Simulation summary

a (101)-oriented HfV₂Ga₄ surface (space group I4/mmm) (film thickness 4.0 Å) was studied in vdW-DF3-opt1 (remark: doubtful: it includes the strain energy of another functional's geometry), where its surface formation energy equals 1.64 J/m2. A neutral missing Be atom in RbBe₂F₅ (space group C2) (pure-element reservoirs, 32-atom supercell) was studied in hybrid DFT (HSE06), where its energy of formation equals 11.96 eV.